Computed values

r²SCAN+rVV10 gives a Cl atom (in Cl2Nb; bonded to Nb, and to W of the surface; one of 2 alike) of reacted NbCl5 (split into Cl2Nb (on W) and 3 × Cl (on W)) on adsorbate-free W (110) facet (surface concentration Γ = 0.88 nm⁻²) (remark: other products may be lower) a Cl-Nb bond distance of 2.39 Å, a d(Cl–W_surf) of 2.59 Å and a Δz above the uppermost heavy atom of the adsorbate-free surface of 2.7 Å.